Q: What does r2SCAN meta-GGA give for KBa6TaSi6F42 (R-3)?
A: The net moment is 0.0 μB per atom.